At the hybrid DFT (HSE06) level, Hf5ZrMnZn5 (space group Imm2, #44) (remark: doubtful: it includes the strain energy of another functional's geometry) shows an excess enthalpy over a mechanical mixture of Immm Zr6MnZn5 and Immm Hf6MnZn5 of 1.848 meV per atom.

According to HSE12, Hf4Zr2MnZn5 (space group Cm, #8) (remark: doubtful: it includes the strain energy of another functional's geometry) has an excess enthalpy over a mechanical mixture of Immm Zr6MnZn5 and Immm Hf6MnZn5 of 0.193 meV per atom.

According to r2SCAN+rVV10, HfZr5MnZn5 (space group Imm2, #44) (remark: doubtful: it includes the strain energy of another functional's geometry) has an excess enthalpy over a mechanical mixture of Immm Zr6MnZn5 and Immm Hf6MnZn5 of -1.748 meV per atom.